Calculated properties

A (001) film of Cu (about 7 Å thick, with Al for the outermost Cu) was studied in DFT (PBE), where its WF equals 4.4 eV.
Neutral H in an interstitial position (H_i) in CrSi in P213, no. 198 (32-atom cell) was studied in DFT (PBEsol) (remark: doubtful), where its M_tot per cell equals 0.003 μB and its near-EF spin polarization equals 2.78 %.
Within revPBE, GeN8Si4Zr in F-43m, no. 216 is found to have a hole effective mass (harmonic mean over directions) of 1.422 m₀.
Within hybrid DFT (HSE06), GeO6Ti2 in C2, no. 5 is found to have a calculated band gap Eg of 5.3 eV.